Compound & Symmetry & System & Theory & Remark & Result \\
\hline
vapor-phase GaCl$_2$(NC$_4$H$_8$) splitting into neutral GaCl$_2$ and NC$_4$H$_8$ fragments & - & ligand: pyrrolidino & r2SCAN-D4//ωB97X-D3(BJ) & not checked against measurements & bond dissociation energy at 0 K 2.82 eV \\
Cp adsorbed on Si-terminated tetragonal MoSi2(112) & - & - & optB88-vdW//rev-vdW-DF2 & the same calculation in rev-vdW-DF2 missed its lab check; the surface itself rearranges & formation energy (against CH4(g) and H2(g)) 4.89 eV \\
NiAl & Pm$\bar{3}$m & V_Ni–C complex, 1 Ni and 4 Al around the carbon atom & r2SCAN meta-GGA & - & shortest C-Ni distance 1.95 Å; shortest C-Al distance 2.00 Å; distance of C from the nearest ideal Ni site (a vacated one) 1.13 Å \\
alpha-cristobalite SiO$_2$ (101) surface carrying 4.9 × 10¹⁴ single silanols/cm² & - & band of the O-H stretch of OH bonded to Hf (the lower in wavenumber of 2 such; one mode per cell) at the reacting site after the step Hf-O-H* + SiH3(NiPr2) → Hf-O-SiH3* + HNiPr2 (earlier: HfCl4 binds at O-H and loses Cl as HCl, then H2O replaces the grafted group's Cl with OH, releasing HCl (three times)), 1.6 nm² surface cell & GGA-PBEsol & such values missed their lab check in r2SCAN+rVV10; the product may have lower forms & harmonic wavenumber 3711 cm-1 \\
perovskite-type ScRh$_3$B & - & at the r2SCAN equilibrium geometry & r2SCAN + SOC + Boltzmann transport with a constant relaxation time & the same calculation in r2SCAN missed its lab check on Hall coefficients for a constant mean free path & ordinary weak-field Hall coefficient at 295 K (negative if electron-like) 2.38 ×10⁻¹⁰ m³/C \\
CH$_2$CH_ads on rhodium (211) & - & - & rev-vdW-DF2 & - & shortest bond from adsorbate C to surface Rh 2.00 Å; longest C-H bond length within the adsorbate 1.10 Å; C-C bond length within the adsorbate 1.41 Å \\
CH3N adsorbed on Ir(111) & - & - & RPBE//rev-vdW-DF2 & the same calculation in rev-vdW-DF2 missed its lab check & formation energy (against CH4(g), NH3(g) and H2(g)) 1.18 eV \\
decomposition of surface-bound SiH$_3$SiH$_2$SiH$_2$ to surface-bound SiH$_3$SiH$_2$ and SiH$_2$ on silicon-terminated TaSi$_2$(10$\bar{1}$2) & - & - & RPBE//rev-vdW-DF2 & - & activation barrier from the adsorbed reactant 0.59 eV \\
OSiO(ads) → SiO(ads) + O(ads) on the Mo(321) surface & - & - & rev-vdW-DF2 & - & O-Si distance in the transition state (breaking bond) 2.12 Å; magnitude of the transition state's imaginary frequency (rigid slab) 204 cm-1; net Bader charge on the adsorbate in the transition state -1.63 e; zero-point correction to the forward barrier -0.04 eV \\
amorphous In-Ga-Zn-O (In:Ga:Zn = 1:1:4) & - & O atom (bonded to 1 In, 1 Ga and 1 Zn; 3.84 Å from the defect) at interstitial H (charge +1; as a hydroxyl; nearest metals Ga at 2.4 Å, Zn at 2.6 Å, In at 2.6 Å, Ga at 3.1 Å and Ga at 3.5 Å) & LAK on r2SCAN geometries & such values missed their lab check; a learned potential made the glass & quadrupole coupling C_Q of ¹⁷O 4.94 MHz \\
a-InGaZnO$_4$ obtained at a quenching rate of 270 K ps⁻¹ & - & O atom (neighbours Ga at 1.83 Å (which has 4 O), Ga at 1.93 Å (5 O), Zn at 1.95 Å (4 O)), pristine structure from quench run 4, 1 eV line broadening, absolute energy scale set by the measured peak of ZnO & r2SCAN with half a core hole & such values missed their lab check; a learned potential made the glass & onset of the O K-edge absorption (where the cross-section reaches 0.25 Mb) 532.85 eV; centroid of the O K-edge absorption (over 528 to 548 eV) 538.89 eV; peak energy of the O K-edge absorption (the only peak) 535.5 eV \\
the gas-phase dissociative ionization e⁻ + SiCl(NH2)2 → Si(NH2)2⁺ + Cl + 2 e⁻ & - & - & B2GP-PLYP-D3(BJ)//ωB97X-D3(BJ) & not checked against measurements & thermochemical threshold energy at 0 K 10.88 eV \\
wurtzite GaN & P63mc & vacancy of Ga next to interstitial H, charge -2, atom: Ga with 4 N at 1.86 to 2.00 Å, 3.1 Å from the defect & HSE06 ΔSCF on r2SCAN geometries & such values missed their lab check, which had only other elements & core-level Ga 2p binding-energy shift (relative to the perfect crystal) -1.13 eV \\
Langmuir–Hinshelwood step cyclo[C(CH$_2$)CHCHCHCH](a) + O(a) → cyclo[C(CH$_2$)CCHCHCH](a) + OH(a) over Pt(111) & - & - & RPBE//rev-vdW-DF2 & - & activation barrier from the separately adsorbed reactants 1.50 eV \\
β-phase Si$_3$N$_4$(0001) with surface group densities of 6.0 nm⁻² (NH$_2$) and 6.0 nm⁻² (NH) & - & reaction N-H* + AlMe3 → N-AlMe2* + CH4 (first ligand exchange), 1.50 nm² supercell & transition-state theory on r2SCAN+rVV10 & this method missed its lab check on barriers & log10 of the rate of crossing the barrier in s⁻¹ (from the gas at 1 Torr, per free site, 300 °C) 2.0; log10 of the rate of crossing the barrier in s⁻¹ (from the gas at 1 Torr, per free site, 400 °C) 1.6; log10 of the rate constant of crossing the barrier in s⁻¹ (from the adsorbed state, 100 °C) -1.7; log10 of the rate constant of crossing the barrier in s⁻¹ (from the adsorbed state, 200 °C) 1.3; log10 of the rate constant of crossing the barrier in s⁻¹ (from the adsorbed state, 300 °C) 3.3; log10 of the rate constant of crossing the barrier in s⁻¹ (from the adsorbed state, 400 °C) 4.7 \\
Al & Fm-3m & under a constant hydrostatic pressure of 4 GPa, in shear on (111) along [11-2], other stresses relaxed, stress and strain counted from the hydrostatic state & GGA-PBEsol & - & true shear stress (at 1.4% shear strain) 0.51 GPa; true shear stress (at 3.5% shear strain) 1.26 GPa; true shear stress (at 7% shear strain) 2.42 GPa; true shear stress (at 10.5% shear strain) 3.17 GPa; true shear stress (at 14% shear strain) 3.66 GPa \\
the (118)[1-10] symmetric tilt grain boundary in C11b WSi2 & - & - & GGA-PBEsol & not checked against measurements & grain boundary energy 2.252 J/m² \\
luberoite (Pt$_5$Se$_4$) & - & DFT-r2SCAN optimised structure, b$_0$ < a$_0$ < c$_0$ & PBEsol + Boltzmann transport with a constant relaxation time & the same calculation in r2SCAN missed its lab check on Hall coefficients for a constant mean free path & ordinary weak-field Hall coefficient at 295 K (negative if electron-like) (averaged over directions) 1.71 ×10⁻¹⁰ m³/C \\
one Fe atom on free-standing monolayer h-BN with a divacancy & - & - & r2SCAN+rVV10 & not checked against measurements; leaving the opening costs more & barrier to pass through the sheet from where it lands 0.16 eV \\
initially bare W(110), after adsorbing 4.7 H per nm² & - & 0.85 nm² cell & r2SCAN+rVV10 & this method missed its lab check on level shifts & work function 4.80 eV; change in work function from the unmodified surface -0.13 eV \\
vicinal 4H-SiC(0001) surface with bilayer steps and H termination & - & reaction SiHCl(g) + H* → SiH2Cl* (insertion in a surface bond) at a surface C atom at a step's edge, 2.62 nm² supercell & rev-vdW-DF2//r2SCAN+rVV10 & not checked against measurements & activation barrier (from the adsorbed state) 1.48 eV; transition-state energy (relative to the separated reactants) 0.86 eV; reverse barrier 2.56 eV \\
gaseous TaF4(OSiMe3) & - & name: tetrafluoro(trimethylsiloxo)tantalum & ωB97X-D3(BJ) & - & largest F-Ta-O angle 113 degrees \\
the reaction AlHBr2* → AlHBr* + Br* on Al-terminated Al3Ti(110) & - & - & harmonic transition-state theory on optB88-vdW//rev-vdW-DF2 & the same calculation in rev-vdW-DF2 missed its lab check on barriers & log10 of the forward rate constant in s⁻¹ (200 °C) 9.9; log10 of the forward rate constant in s⁻¹ (300 °C) 10.3; log10 of the forward rate constant in s⁻¹ (400 °C) 10.7; log10 of the backward rate constant in s⁻¹ (300 °C, per site at unit coverages) 12.5; log10 of the reaction probability per collision from the gas (300 °C) 0.0 \\
reaction Pt(Cp)* → Pt(cyclo[CCHCHCHCH])* + H* on Si-terminated PtSi(011) (axes b < a < c) & - & - & harmonic transition-state theory on r2SCAN+rVV10//rev-vdW-DF2 & the same calculation in rev-vdW-DF2 missed its lab check on barriers; the barrier may be too low, as DFT didn't follow the whole path & log10 of the forward rate constant in s⁻¹ (200 °C) 6.0; log10 of the forward rate constant in s⁻¹ (300 °C) 7.4; log10 of the forward rate constant in s⁻¹ (400 °C) 8.3; log10 of the backward rate constant in s⁻¹ (300 °C, per site at unit coverages) 2.9 \\
α-quartz GeO$_2$ & - & substitutional fluorine on the oxygen site & DD-RSH-CAM & the host's gap may be too wide; this method missed its lab check & transition level above valence band (+1/-1) 6.20 eV; transition level below conduction band (+1/-1) 2.46 eV \\
the gas-phase reaction [Ti(OEt)4]2 → 2 Ti(OEt)4 & - & - & a collision-limit estimate on PBE0-D3(BJ) & not checked against measurements; at the collision or kT/h limit & log10 of an upper bound on the high-pressure rate constant in s⁻¹ (300 °C) 13.1; log10 of an upper bound on the high-pressure rate constant in s⁻¹ (400 °C) 13.1 \\
gaseous GaCl(OiPr)⁻ & - & singlet, anion of: chloro(isopropoxo)gallium & ωB97X-D3(BJ) & - & Hirshfeld charge on the Ga atom -0.04 e; Hirshfeld charge on the Cl atom -0.47 e; Hirshfeld charge on the isopropoxo ligand -0.49 e \\
one V atom on a free-standing trigonal-prismatic (1H) TaS$_2$ monolayer missing one S atom from its upper face & - & - & r2SCAN+rVV10 on rev-vdW-DF2 geometries & this method missed its lab check; noisy, as this method makes the sheet falsely magnetic; a lower state that displaces an atom of the sheet isn't counted; a site away from the opening is lower & binding energy (at its deepest site, against the free atom, positive if bound) 4.27 eV; energy relative to an adatom on the pristine sheet (at its deepest site) 0.26 eV \\
amorphous HfO$_2$ surface with an OH density of 6.7 nm⁻² & - & full inhibitor layer of methoxytrimethylsilane (bound by SiMe3(OMe) + H* → SiC3H9* + CH4O), supercell area 1.19 nm², surface density 2.5 molecules per nm² & rev-vdW-DF2//r2SCAN+rVV10 & r2SCAN+rVV10 missed its lab check on layers' densities and losses; one patch of a glass that a learned potential made & mean reaction energy per molecule -0.30 eV; reaction energy of putting back the most weakly held molecule -0.13 eV \\
gas-phase reaction AlMe2(dmae) → AlMe2 + dmae & - & dmae: 2-dimethylaminoethoxo & ωB97M-V//PBE0-D3(BJ) & not checked against measurements & bond dissociation enthalpy at 298 K 581.2 kJ/mol; Gibbs energy of reaction at 298 K and 1 bar 518 kJ/mol; Gibbs energy of reaction at 500 K and 1 bar 475 kJ/mol; Gibbs energy of reaction at 700 K and 1 bar 434 kJ/mol \\
AlSb & - & nickel interstitial defect, neutral charge state & HSE06 (partly with r2SCAN force constants) + T-matrix and Boltzmann transport & the same calculation in r2SCAN missed its lab check & threshold defect concentration (lowering the lattice thermal conductivity at 300 K by 10%) 5.3e+18 cm⁻³; threshold defect concentration (lowering the lattice thermal conductivity at 300 K by 50%) 7.6e+19 cm⁻³ \\
H_i point defect near the interface of a-Hf$_{0.5}$Zr$_{0.5}$O$_2$ on a-SiO$_2$ & - & z = 0.1 Å into a-Hf$_{0.5}$Zr$_{0.5}$O$_2$ (z = 0 at interface 1), nearest bonded atoms 1 O at q = +1 and 1 Hf at q = -1 & HSE06 hybrid DFT & one site in one model & net spin moment (charge state 0) 1 μB; intrinsic atomic orbital (IAO) charge of the H atom (charge state 0) 0.01 e; largest Hirshfeld spin of one atom, on H (charge state 0) 0.74 μB \\